DFT results

| Formula | System | Method | Minimum bond distance r_min(Rh–Rh) [Å] | Maximum bond distance r_max(Rh–Rh) [Å] | d(Rh–F_ads) [Å] |
|---|---|---|---|---|---|
| clean (111) surface of rhodium | surface Rh atom (bonded to 9 Rh, and to F of the adsorbate; level with the adsorbate-free surface's top heavy atom; one of 2 alike) beside intact adsorbed TaF5, at a coverage of 1.01/nm² | r2SCAN+rVV10 | 2.65 | 2.73 | 2.19 |